Computed values

crystal & case & functional & remark & result \\
\hline
O-site F in amorphous Ga-Zn mixed oxide ([Ga]:[Zn] = 1:2) & at an O site originally bonded to Ga at 1.77 Å, Zn at 1.90 Å, Zn at 1.96 Å, Fermi level at the conduction band minimum, against ½F2 and ½O2 & HISS & a learned potential made the glass; not checked against measurements; one site in one model & formation energy (charge +1) -0.15 eV \\
C$_{2}$H$_{5}$-precovered Ru(0001) (4.9 C$_{2}$H$_{5}$ per nm²) with adsorbed CHOH & 1.02 nm² cell & r2SCAN+rVV10//rev-vdW-DF2 & the same calculation in rev-vdW-DF2 missed its lab check on clean surfaces; the layer rearranges into a higher form than its reference, and a lower one may exist; an adsorbed state may be short-lived; the layer has a lower arrangement that the search missed; the search may have missed a lower arrangement of the layer & formation energy (against CH4(g), H2O(g) and H2(g)) 1.69 eV; change in adsorption energy from the clean surface (positive if weaker) 0.50 eV \\